Calculated properties

α-quartz SiO2(10-10) with 7.6 vicinal silanols per nm², gain peak (mostly the O-H stretch of OH bonded to Si) in the infrared difference spectrum (after less before, reacting groups only, field normal to the surface, 20 cm-1 line width) of the step O-H* + HfCl4 → O-HfCl3* + HCl, 1.3 nm² cell by r²SCAN+rVV10 (remark: not checked against measurements; the product may have lower forms) -> ΔI<sub>IR</sub> gained per cell (equal-height single line) 43 km/mol
water-induced Si–Ge bond scission in aqueous SiH<sub>2</sub>(GeH<sub>3</sub>)-GeH<sub>3</sub> (a molecular model of SiGe), 1 extra explicit H2O, pure water with no added etchant, direct, adduct-free by ωB97M-V/SMD//B3LYP-D4 (remark: this method missed its lab check) -> Gibbs energy change ΔG for forming the prereaction complex from the separated reactants at 25 °C 21.5 kJ mol⁻¹, Gibbs energy at 25 °C of the activated complex (forming Si···O, breaking Si···Ge, transfer of H) minus that of the isolated reactants 142.5 kJ mol⁻¹, Gibbs energy ΔG of the post-reactive complex relative to the reactants at infinite separation (25 °C) -33.2 kJ mol⁻¹
4H-SiC [P6<sub>3</sub>mc], Ru<sub>Si</sub>, 4H polytype, charge -1, spin 1/2, on the hexagonal site of Si, about Cs symmetry, nucleus: C with 3 Si at 1.85 to 1.87 Å and 1 Ru at 2.00 Å, 2.0 Å from the atom with the most spin, mean of 2 alike by PBEsol on HSE06 geometries -> A<sub>iso</sub>(¹³C) -5.02 MHz, ¹³C anisotropic hyperfine parameter b (A∥ = a + 2b) 3.45 MHz, integrated spin magnetization in the atom's Voronoi volume 0.043 electrons
amorphous indium-gallium oxide (3:1 In:Ga), In atom (bonded to 5 O at 2.06 to 2.23 Å), defect-free quenched configuration #6 by LAK on r²SCAN geometries (remark: such values missed their lab check, which had only other elements; a learned potential made the glass) -> ¹¹⁵In C_Q -242 MHz
clean GaN(10-10), band of the rock of CH3 bonded to N (the highest in wavenumber of 3 such; one mode per cell) at the reacting site after the step SiMe3(NMe2) → SiMe3* + NMe2*, 1.0 nm² per periodic cell by r²SCAN+rVV10 (remark: not checked against measurements; the product may have lower forms) -> IR band intensity per simulation cell (electric field along the surface normal) 5.5 km/mol
cubic Ta [Im-3m], diffusion of interstitial Be by DFT (r2SCAN) -> Bader charge on Be in the most stable configuration 0.15 e, magnetic moment of the beryllium atom in the minimum-energy configuration 0 μ_B, defect relaxation volume in the ground state 12.3 Å^3, minimum Be-Ta distance in the ground state 2.16 Å
otherwise H-covered Si(110), band of the bend of SiH bonded to three Si (2 modes per cell) beside the reacting site before the step SbH3(g) → SbH2* + H* (at two bonded surface atoms (bare Si and bare Si)), 1.3 nm² cell by r²SCAN+rVV10 (remark: not checked against measurements) -> IR band intensity per simulation cell (electric field along the surface normal) 1.2 km/mol
interstitial H near the interface of HfO2 on In-terminated InP(001), 4.5 Å into the InP from interface 2, the lower cation-terminated (001) face of InP against HfO2, bonded to 1 H at charge +1, bonded to 1 In at charge -1 by HISS (remark: one site in one model; the defect moves or rebonds away from this site; its depth differs with its charge; the same calculation in HSE06 missed its lab check) -> effective U for charge state 0 -2.09 eV
clean Rh(111) surface after uptake of 12.1 O atoms/nm², 0.75 nm² slab cell by r²SCAN+rVV10 (remark: a rebuilt layer, which a real surface needn't reach; r2SCAN+rVV10's magnetism here may be an artefact) -> mean net atomic charge (Bader) of added O with 3 Rh neighbors -0.73 e, mean O-Rh bond length for added O bonded to 3 Rh 1.969 Å
rutile (TiO<sub>2</sub>), Co<sub>Ti</sub>, overall spin moment 1 μB when the defect charge is 0, 2 μB when it is -1, metastable arrangement when it is -1 by DD-r²SCAN (remark: the same atoms are lower as another defect; a lower electronic state was found; depends on the cell's size; such barriers missed their lab check, and real ones can be far lower) -> Marcus barrier height for electron trapping at the defect with charge 0 0.60 eV
the gas-phase protolysis MoOF4 + (CH3)2NNH2 → MoO(CH3N(CH3)NH)F3 + HF by ωB97M-V//ωB97X-D3(BJ) (remark: this method missed its lab check on transition metals' reaction enthalpies) -> enthalpy of reaction at 298 K -24.5 kJ mol⁻¹, Gibbs free energy of reaction at 100 °C and 1 bar -10.7 kJ mol⁻¹, Gibbs free energy of reaction at 200 °C and 1 bar -7.1 kJ mol⁻¹, Gibbs free energy of reaction at 300 °C and 1 bar -3.7 kJ mol⁻¹, Gibbs free energy of reaction at 400 °C and 1 bar -0.5 kJ mol⁻¹
pristine MgO(100), ordered monolayer of the sulfonic acid C10H5F17O3S (R-SO3H → RSO3* + H*, R = 1H,1H,2H,2H-perfluorodecyl, H* on a surface anion), molecules packed at 3.25 per nm², 2 to a cell by rev-vdW-DF2 (remark: this kind of calculation missed its lab check) -> z<sub>max</sub>(molecules) − z<sub>max</sub>(uncoated surface), excluding H atoms 14.9 Å
gaseous Ni(PH3), name: (phosphine)nickel by ωB97M-V//ωB97X-D3(BJ) -> proportion of Ni 4s character in the extra electron's orbital at the fragmented anion geometry 51 %, proportion of Ni 3d character in the extra electron's orbital at the fragmented anion geometry 40 %, excess-electron MO character beyond the occupied free-atom AO shells in the dissociated anion 5 %, root-mean-square radius of the orbital occupied by the excess electron in the dissociated anion 2.0 Å
BP (space group F-43m) doped with 6.7×10²⁰ cm⁻³ C occupying 1.56% of the P sublattice, non-SOC calculation, ordered array of neutral impurities, host at its undoped r2SCAN lattice constants by TASK on r²SCAN geometries (remark: not checked against measurements) -> dopant-induced VB edge shift (host-core reference) 0.065 eV, unfolded weight at the valence band edge E<sub>v</sub> 99 %, projection of the VBM state onto C 1.4 %, change in CBM energy due to doping, with the host atom cores as reference 0.051 eV, CBM spectral weight 99 %, fraction of the conduction band edge state on carbon 0.1 %
aniline adsorbed on bare rutile GeO2(110), intact molecule, surface coverage 0.93 nm^-2 by r²SCAN+rVV10 -> minimum N-Ge distance between adsorbate N and surface Ge 2.08 Å, shortest hydrogen bond donated by the adsorbate's N-H group, H···O distance 1.96 Å, largest change in C-N bond length on adsorption 0.060 Å, largest change in N-H bond length on adsorption 0.029 Å, largest change in C-C bond length on adsorption -0.013 Å
(2×2) phase of fcc-site O on Ir(111) at 1/4 ML coverage, C atom (bonded to 3 H and C; one of 2 alike) of intact adsorbed acetylacetone (enol), adsorbed at an areal density of 0.98/nm² by RPBE ΔSCF on r²SCAN+rVV10 geometries (remark: not checked against measurements; a bond of the surface opens) -> core-level C 1s binding-energy shift (relative to C bonded to 3 H and C in gaseous Hacac, a mean over 2 such atoms, after adding the adsorbate-free surface's work function) -1.23 eV
amorphous indium-zinc oxide (1:2 In:Zn), In atom (bonded to 6 O; 3.84 Å from the defect) at interstitial H (charge -1; as H on metal; nearest metals Zn at 1.6 Å, In at 2.2 Å, Zn at 2.4 Å, Zn at 3.1 Å and In at 3.3 Å) by DFT (r2SCAN) (remark: not checked against measurements; a learned potential made the glass; usually not the lowest form at this charge; without the cell's charged background, about 0.2 eV higher per unit of positive charge; with the core hole its sign may differ) -> initial-state contribution to the In 1s binding energy shift from the average over In atoms in the defect-free film -0.14 eV, initial-state In 1s core-level binding energy shift relative to the same atom in the defect-free structure -0.03 eV
NiCl* + H* → Ni* + HCl* step on the Al-terminated (10-11) facet of Ni<sub>2</sub>Al<sub>3</sub> by harmonic transition-state theory on optB88-vdW//rev-vdW-DF2 (remark: the same calculation in rev-vdW-DF2 missed its lab check on barriers; the path's real top is probably higher; only an estimate, as no saddle converged) -> common logarithm of the rate constant of the forward reaction in s⁻¹ per site, at 200 °C and unit coverages -11.9, common logarithm of the rate constant of the forward reaction in s⁻¹ per site, at 300 °C and unit coverages -7.3, common logarithm of the rate constant of the forward reaction in s⁻¹ per site, at 400 °C and unit coverages -4.1, log10 k<sub>b</sub> (s⁻¹ per site, unit coverages) at 300 °C 12.7
amorphous gallium-zinc oxide (2:1 Ga:Zn), O atom (bonded to 2 Ga and 1 Zn; 3.09 Å from the defect) at an O vacancy (charge +2; the missing O was bonded to 2 Ga and 1 Zn; nearest metals Ga at 2.3 Å, Zn at 2.3 Å, Ga at 2.4 Å, Ga at 3.1 Å and Ga at 3.4 Å) by LAK on r²SCAN geometries (remark: such values missed their lab check; a learned potential made the glass) -> ¹⁷O QCC (C_Q) -5.22 MHz
H-terminated Ge(111) surface, one H atop each top Ge atom, after Cl substitution of 2.4 H nm⁻², 1.25 nm² slab cell by HSE06//r²SCAN+rVV10 (remark: r2SCAN+rVV10 missed its lab check on level shifts) -> vacuum level shift relative to the unmodified surface, referenced to the electrostatic potential deep in the slab 0.88 eV
cubic W [Im-3m], Hf randomly substituted for W, mean over directions with stationary atoms, 3.0 defects for every 100 sites of the host lattice by PBEsol + Kubo-Greenwood (remark: the extrapolation to zero broadening is over 20% unsure; spin-orbit coupling, which is left out, would probably raise it) -> ρ<sub>res</sub> 3.9 μΩ-cm, specific residual resistivity of the defects ρ<sub>0</sub>/c 1.3 μΩ cm per % of sites
gas-phase formation of WO(SiHCl<sub>2</sub>)F<sub>3</sub> and HF from WOF<sub>4</sub> and SiH<sub>2</sub>Cl<sub>2</sub> by silylation by ωB97M-V//ωB97X-D3(BJ) (ωB97X-V for some structures) -> Eckart κ(T) for the highest transition state at T = 100 °C 2.8, Eckart κ(T) for the highest transition state at T = 200 °C 1.8, Eckart κ(T) for the highest transition state at T = 300 °C 1.5, Eckart κ(T) for the highest transition state at T = 400 °C 1.3
gas-phase proton-transfer reaction WO<sub>2</sub>Cl<sub>2</sub> + PH<sub>3</sub> → WO<sub>2</sub>(PH<sub>2</sub>)Cl + HCl by transition-state theory with Eckart tunneling on PW6B95-D3(BJ)//ωB97X-D3(BJ) (remark: the same calculation in ωB97M-V missed its lab check on rates) -> decadic logarithm of the reaction rate constant in cm³ per molecule per second at 100 °C in the high-pressure limit -29.8, decadic logarithm of the reaction rate constant in cm³ per molecule per second at 200 °C in the high-pressure limit -26.3, decadic logarithm of the reaction rate constant in cm³ per molecule per second at 300 °C in the high-pressure limit -24.0, decadic logarithm of the reaction rate constant in cm³ per molecule per second at 400 °C in the high-pressure limit -22.3
HfN/o-HfO<sub>2</sub>/HfN stack in short circuit ((001)-oriented Pca2_1 film, Hf-terminated (111) electrodes), thickness 8 cation planes, NaCl-type HfN strained to the film, abrupt single-domain model, cubic fluorite as the polarization reference, plane index starting at the interface that P points away from by r²SCAN+rVV10 (remark: not checked against measurements; the electrode is strained by up to 5.8%) -> out-of-plane polar cation–anion displacement in cation layer 2 0.30 Å, out-of-plane polar cation–anion displacement in cation layer 3 0.31 Å, out-of-plane polar cation–anion displacement in cation layer 4 0.31 Å, out-of-plane polar cation–anion displacement in cation layer 5 0.31 Å, out-of-plane polar cation–anion displacement in cation layer 6 0.32 Å, out-of-plane polar cation–anion displacement in cation layer 7 0.32 Å
intermediate of Ge-Si bond cleavage by water with H<sub>3</sub>PO<sub>4</sub> as assisting agent in the SiGe cluster model GeH(OH)<sub>2</sub>-SiH<sub>3</sub>, aqueous phase, 3 further explicit waters, etchant at 1 mol/L, direct path with no adduct; at this point: with the bond broken and a new group on the center by ωB97M-V/SMD//B3LYP-D4 -> IAO atomic charge at the Ge centre 1.52 e, leaving-silicon IAO charge -0.25 e
aminated monoclinic HfO<sub>2</sub>(001) with 3.8 × 10¹⁴ cm⁻² bridging NH<sub>2</sub> and 3.8 × 10¹⁴ cm⁻² bridging OH, surface Hf atom (bonded to 5 O and N, and to F of the adsorbate; 1.1 Å below the adsorbate-free surface's top heavy atom) beside reacted XeF2 (split into Xe (with no bond to the surface) and 2 × F (on Hf)), adsorbed at an areal density of 0.95/nm² by HSE06 ΔSCF on r²SCAN+rVV10 geometries (remark: its lab check passed, but had no case like this; the surface is metastable, as it has a lower form; its calibration, in a metal, may not carry over; other products may be lower; less sure for a transition metal in a compound) -> binding energy E<sub>b</sub> of the hafnium 4f7/2 level with respect to the vacuum level of the surface without adsorbates (calibrated to one measured line) 20.59 eV
Zn-Mo co-doped wurtzite GaN with 25% Zn and 8.33% Mo on the cation sites, zero stress, single Ga<sub>32</sub>Zn<sub>12</sub>Mo<sub>4</sub>N<sub>48</sub> SQS, homogeneous polarization switching via the nonpolar h-BN-like phase by r²SCAN+rVV10 (remark: an electronic state is unsure) -> volume per cation site at the transition state 22.77 Å^3, axial ratio c/a of the saddle-point configuration 1.416
amorphous In-Ga-Zn-O (In:Ga:Zn = 2:3:1), Ga atom (bonded to 5 O; 3.09 Å from the defect) at an O vacancy (charge +2; the missing O was bonded to 2 In and 1 Ga; nearest metals In at 2.1 Å, In at 2.4 Å, Ga at 2.8 Å, Ga at 3.1 Å and Zn at 3.3 Å) by LAK on r²SCAN geometries (remark: such values missed their lab check; a learned potential made the glass; includes a lasting rearrangement of the glass) -> nuclear quadrupole coupling constant C_Q of ⁷¹Ga 10.1 MHz
clean β-Si<sub>3</sub>N<sub>4</sub>(0001) surface, surface N atom (bonded to 2 Si, and to Cl of the adsorbate; 0.3 Å below the adsorbate-free surface's top heavy atom) beside reacted ClF3 (split into Cl (on N) and 3 × F (on Si)), adsorbed at an areal density of 0.67/nm² by HSE06 ΔSCF on r²SCAN+rVV10 geometries (remark: its lab check passed, but had no case like this; the surface is metastable, as it has a lower form; other products may be lower) -> binding energy E<sub>b</sub> of the nitrogen 1s level with respect to the vacuum level of the surface without adsorbates (calibrated to one measured line) 404.57 eV, XPS chemical shift of N 1s from the substrate component 1.91 eV
ZrO<sub>2</sub>, tetragonal, S.G. P42/nmc, cation sites 6.25% Y and 6.25% V, fully relaxed, single Zr<sub>28</sub>Y<sub>2</sub>V<sub>2</sub>O<sub>64</sub> SQS by DFT (PBEsol) (remark: not checked against measurements) -> orientationally averaged ε<sub>∞</sub> 5.60
transition state of the gas-phase protolysis MoO2Cl2 + CH3C(O)OH → MoO2(CH3C(O)O)Cl + HCl, singlet-state reaction by ωB97X-D3(BJ) -> magnitude of ν<sub>imag</sub> 30 cm⁻¹, net charge of the first reactant fragment from Hirshfeld population analysis 0.02 e
amorphous In-Ga oxide (In:Ga = 1:5), In atom (neighbours O at 2.08, 2.10, 2.18 and 2.20 Å; H at 1.76 Å; nearest metal Ga at 2.98 Å; 1.76 Å from the defect) at interstitial H (charge -1; as H on metal; nearest metals In at 1.8 Å, Ga at 2.5 Å, Ga at 2.7 Å, Ga at 2.9 Å and Ga at 3.0 Å) by LAK ΔSCF on r²SCAN geometries (remark: not checked against measurements; a learned potential made the glass; usually not the lowest form at this charge; without the cell's charged background, about 0.2 eV higher per unit of positive charge) -> In 3d chemical shift in binding energy, referenced to the average of all In sites in the defect-free film -0.65 eV